GaLaSiY (Amm2, No. 38) by PBEsol => K0 71 GPa
Al4NP2As (Cm) by PBEsol => K0 96 GPa
KLu2NbO6 (R3, No. 146) by MACE-MPA-0 (machine-learned potential) => K0 118 GPa
Al2MgNi (Cmcm, No. 63) by r2SCAN => K0 95 GPa
CoPdW (Cmcm, No. 63) by PET-OMat-S (machine-learned potential) => K0 245 GPa
AsLaO6Pt (P312, No. 149) by HISS => K0 181 GPa
NbSi6V2 (C222, No. 21) by PET-OMat-S (machine-learned potential) => K0 172 GPa
Nb2Ru (I4/mmm, No. 139) by PET-MAD-S 1.6 (machine-learned potential) => K0 178 GPa